First-principles data

Crystal, Space group, Functional, "Estimated E_em(Eu²⁺, 5d → 4f) [eV]"
KSrP, Pnma, "an estimate of Eu²⁺'s light (r2SCAN+U ΔSCF and a learned potential's force constants, scaled to measurement)", 1.92